1. GaN(10-10) with one OH on each top Ga and one H on each top N, recoil ejection of Ga(OH) from the surface, Ga(OH) with 3 Ga-N bonds to the surface given 12.06 eV of translational energy straight out along the normal, its Ga starting 2.15 Å under the highest atom, single run in a 0.99 nm² cell at 0 K: r2SCAN molecular dynamics force pulling the Ga(OH) back (at 10.3 fs) 4.51 eV/Å, force pulling the Ga(OH) back (at 20.8 fs) 5.55 eV/Å, force pulling the Ga(OH) back (at 34.3 fs) 5.19 eV/Å, force pulling the Ga(OH) back (at 50.8 fs) 3.77 eV/Å, force pulling the Ga(OH) back (at 73.3 fs) 2.36 eV/Å, force pulling the Ga(OH) back (at 103.3 fs) 0.72 eV/Å